Q: What does r2SCAN+rVV10 on r2SCAN geometries give for one impact of a neutral 25 eV He atom on clean (100) surface of tungsten (incident along the normal, on a line that passes 1.46 Å from W at the top and 1.59 Å from W at the top, slab at 0 K) (remark: not checked against measurements; one trajectory, not a mean; too near zero to tell its sign)?
A: The E(relaxed slab) + E(departed species at rest) − E(initial slab) − E(free projectile) is -0.11 eV.

Q: What does r2SCAN give for one impact of a neutral 50 eV Ar atom on uncovered ($\bar{1}$11) face of HfO$_{2}$ in the monoclinic phase (incident at 75° from the normal, on a line that passes 0.52 Å from O at the top and 1.84 Å from Hf 0.9 Å below the top, slab at 0 K) (remark: not checked against measurements; one trajectory, not a mean; too near zero to tell its sign)?
A: The E(relaxed slab) + E(departed species at rest) − E(initial slab) − E(free projectile) is -0.01 eV.

Q: What does RPBE on r2SCAN geometries give for one impact of a neutral 50 eV Ar atom on SiO$_{2}$(101) (α-cristobalite), 4.9 nm⁻² single silanols + 4.9 nm⁻² added HCl (incident along the normal, aimed at a point 0.1 Å from the highest Si atom, on a line that passes 1.42 Å from Cl 2.3 Å above the top and 0.07 Å from H 0.8 Å above the top, slab at 0 K) (remark: not checked against measurements; a longer run might end differently; one trajectory, not a mean)?
A: The energy of the relaxed slab containing the Ar, plus the ejecta at rest, minus that of the untouched slab and the free projectile is 3.71 eV.

Q: What does PBEsol on r2SCAN geometries give for one impact of a neutral 25 eV Xe atom on slab of Si$_{0.5}$Ge$_{0.5}$(100)-(2×1) with one Cl at each end of every surface dimer (incident along the normal, on a line that passes 0.53 Å from Cl 2.0 Å above the top and 1.22 Å from Ge at the top, slab at 0 K) (remark: not checked against measurements; a longer run might end differently; the slab is thin for this impact; one trajectory, not a mean)?
A: The E(relaxed slab) + E(departed species at rest) − E(initial slab) − E(free projectile) is 3.90 eV.

Q: What does r2SCAN give for one impact of a neutral 50 eV Ar atom on H-terminated Si(111) with 5.2 H per nm² replaced by Cl (incident along the normal, on a line that passes 1.16 Å from Cl 2.0 Å above the top and 1.16 Å from Si 0.1 Å below the top, slab at 0 K) (remark: not checked against measurements; a longer run might end differently; the slab is thin for this impact; one trajectory, not a mean)?
A: The E(relaxed slab) + E(departed species at rest) − E(initial slab) − E(free projectile) is 12.40 eV.